We ran ωB97M-V/SMD//B3LYP-D4 on the fourth intermediate in the aqueous cleavage of the Si-Si bond of Si(OH)F2-SiH3 (a cluster model of silicon) by HF2⁻ (3 further explicit waters, etchant at 1 mol/L, associative path; at this point: with the bond broken and a new group on the center) and found that its IAO net charge q(Si) of the central atom is 2.06 e and its q_IAO(leaving Si) is -0.27 e.
When pseudomorphic Cu on fcc Co(110) is calculated with r2SCAN+rVV10 (remark: this method missed its lab check on wetting), the layer 1 addition energy per atom, relative to the equilibrium bulk metal (negative: wets) is -0.11 eV, the formation energy per atom of monolayer 2 relative to the unstrained bulk metal is -0.08 eV, the formation energy per atom of monolayer 3 relative to the unstrained bulk metal is -0.01 eV, the areal energy cost of depositing the first monolayer from the bulk metal (negative if favorable) is -0.21 J m-2, the first-layer binding energy per atom with respect to isolated gas-phase atoms (positive if bound) is 4.25 eV and the E_buried − E_overlayer per film atom, for the first monolayer under the top substrate layer is 0.50 eV.
When a Zn atom (bonded to 4 O; 2.95 Å from the defect) at interstitial H (charge -1; as a hydroxyl; nearest metals Zn at 2.4 Å, Zn at 2.4 Å, Zn at 2.4 Å, Ga at 2.9 Å and Zn at 2.9 Å) in amorphous ternary oxide containing gallium and zinc in a mole ratio of 1 to 5 is calculated with HSE06 on r2SCAN geometries (remark: such values missed their lab check; a learned potential made the glass; metals trap two of the electrons, and in HSE06 such forms are almost never as stable as charge +1), the electric quadrupole interaction constant C_Q(⁶⁷Zn) is 21.8 MHz.
We ran HSE06 (partly with r2SCAN force constants) + T-matrix and Boltzmann transport on H on P's site in zinc-blende AlP (F-43m) (neutral, H relaxed off the site, like an interstitial beside a vacancy, 1e20 defects/cm³) (remark: the same calculation in r2SCAN missed its lab check) and found that its relative lowering of the 300 K lattice thermal conductivity is 62 % and its additional thermal resistivity at 300 K is 15 m K/kW.
When the W-S pair (W on Cu's site and S on Cu's site) in Cu (Fm-3m, no. 225) (108-site supercell) is calculated with PBEsol on rescaled r2SCAN geometries (remark: not checked against measurements; the interaction reaches far, so further shells and periodic images may matter; only an order of magnitude, with no vibrational entropy), the log10 of the equilibrium association constant K = [XY]/([X][Y]) in dilute solution at 100 °C (pair and free-solute concentrations per host atom) is 4.5 and the log10 of the equilibrium association constant K = [XY]/([X][Y]) in dilute solution at 400 °C (pair and free-solute concentrations per host atom) is 3.0.
When Fe on Si's site in zinc-blende GeSi (F-43m) is calculated with HSE06 (remark: this method missed its lab check on levels), the 0–0 transition energy for electron capture starting from charge state 0 is 0.60 eV, the relaxation energy for electron capture in charge state 0 is 0.07 eV, the PL peak position for radiative electron capture by the 0 charge state is 0.52 eV and the full width at half maximum of the emission band at 300 K for electron capture at charge 0 is 0.14 eV.
When the gas-phase ion-pair formation e⁻ + disilazane → SiH3NHSiH2⁺ + H⁻ + e⁻ is calculated with B2GP-PLYP-D3(BJ)//ωB97X-D3(BJ) (remark: not checked against measurements), the thermodynamic threshold (T = 0 K) is 9.81 eV.
We ran LAK on r2SCAN geometries on a Zn atom (bonded to 5 O; to 4 O without the defect; 3.79 Å from the defect) at an O vacancy (charge +2; the missing O was bonded to 1 In, 1 Ga and 1 Zn; nearest metals Zn at 1.7 Å, Ga at 2.0 Å, In at 2.3 Å, Ga at 2.6 Å and Ga at 2.8 Å) in amorphous mixed oxide of indium, gallium and zinc in the atomic proportions 1:3:2 (remark: such values missed their lab check; a learned potential made the glass) and found that its electric quadrupole interaction constant C_Q(⁶⁷Zn) is 22.1 MHz.
When interstitial O near the interface of amorphous SiO2 on amorphous InGaZnO4 (model 2) (1.1 Å into the amorphous InGaZnO4 from interface 2, bonded to 2 In + 1 Zn at charge +2, bonded to 2 In + 1 Zn at charge -2) is calculated with HISS (remark: one site in one model; the defect moves or rebonds away from this site; the same calculation in HSE06 missed its lab check), the defect level (+1/0) above EV of a-InGaZnO4 is 1.67 eV.
We ran r2SCAN+rVV10 on rescaled rev-vdW-DF2 geometries on subsurface interstitial Cl under the Ni/Si-terminated NiSi(010) surface (axes b < a < c, 1.7 Cl atoms/nm², most stable site 2.15 to 4.3 Å deep) (remark: the same calculation in rev-vdW-DF2 missed its lab check on pure metals; a host atom moved far off its site; metastable, as a structure with a displaced host atom lies over 1 eV lower) and found that its ΔE_abs = E(host + Cl) + ½ E(H2, gas) − E(host) − E(HCl, gas) is 5.87 eV and its energy referenced to chlorine adsorbed on the surface is 7.27 eV.
We ran r2SCAN ΔSCF on r2SCAN+rVV10 geometries on a C atom (bonded to 3 H and C) of intact adsorbed MeCHO on Mo(110)-(2×1)-O (θ = 1/2, 3-fold hollow sites) (coverage 0.89 per nm²) and found that its Fermi-referenced C 1s XPS binding energy calibrated to a single measured peak is 284.18 eV.
When Na substituting for Si in β-Si3N4 (P63/m, no. 176) (charge -3, no free-carrier scattering, averaged over directions) is calculated with r2SCAN + T-matrix and Boltzmann transport (remark: this method missed its lab check on dopants that give free carriers; the defect's scattering is probably a little low; this method makes the pure crystal's conductivity far too high), the phononic thermal conductivity at 300 K with 1 × 10¹⁷ defects per cubic centimeter is 204 W/(m·K), the lattice component of the thermal conductivity at 300 K with 1 × 10¹⁸ defects per cm³ is 195 W/(m·K), the lattice thermal conductivity (LTC) with 1 × 10^19 defects/cm^3 at T = 300 K is 147 W/(m·K) and the κ_latt(300 K) at a defect concentration of 1×10²⁰ cm⁻³ is 65.2 W/(m·K).
We ran DD-PBE0 on N_O in a-InGaZnO4 (cooling rate 270 K/ps) (at an O site originally bonded to Ga at 1.82 Å, In at 2.13 Å, In at 2.18 Å) (remark: a learned potential made the glass; not checked against measurements, and a related check on crystals missed; a single hole may be bound too weakly; one site in one model) and found that its transition level ε(0/1+) measured down from the CBM is 1.42 eV, its transition level ε(1−/0) measured down from the CBM is 0.81 eV, its transition level ε(0/1+) measured from the VBM is 1.87 eV and its transition level ε(1−/0) measured from the VBM is 2.48 eV.
When an O atom (in Cl3MoO; bonded to Mo) of the adsorbed product of the step MoOCl4 → MoOCl3* + Cl* on adsorbate-free Al(111) (coverage 0.91 per nm²) is calculated with r2SCAN ΔSCF on r2SCAN+rVV10 geometries (remark: not checked against measurements; the product may have lower forms), the chemical shift of the oxygen 1s binding energy relative to oxygen bonded to molybdenum in MoOCl4 vapour, corrected by adding the work function of the adsorbate-free surface is -5.07 eV, the initial-state O 1s chemical shift referenced to Mo-bonded O in the free MoOCl4 molecule, after adding the surface's pre-adsorption work function is -2.41 eV and the final-state contribution to the O 1s core-level shift relative to O bonded to Mo in gas-phase MoOCl4, with the work function of the adsorbate-free surface added is -2.66 eV.
We ran r2SCAN+rVV10 on a free-standing (101) film of 8 cation layers cut from tetragonal (P42/nmc) HfO2 (indexed on a 3.6 × 3.6 × 5.2 Å cell, with 4 × (O replaced by 2 F) on each face per 45 Å² cell) (remark: not checked against measurements; it may have no barrier to the lower form; only metastable) and found that its avg. cation Bader charge, cation layer no. 1 from higher-vacuum-level surface is 2.74 e, its avg. cation Bader charge, cation layer no. 2 from higher-vacuum-level surface is 2.67 e, its avg. cation Bader charge, cation layer no. 3 from higher-vacuum-level surface is 2.68 e, its avg. cation Bader charge, cation layer no. 4 from higher-vacuum-level surface is 2.67 e, its avg. cation Bader charge, cation layer no. 5 from higher-vacuum-level surface is 2.67 e and its avg. cation Bader charge, cation layer no. 6 from higher-vacuum-level surface is 2.67 e.
When C2H4 adspecies on the Si-terminated (011) surface of IrSi (cell axes b < a < c) is calculated with RPBE//rev-vdW-DF2 (remark: the same calculation in rev-vdW-DF2 missed its lab check), the E_ads (negative if bound) is -0.47 eV and the E_form using CH4 gas and H2 gas as references is 1.96 eV.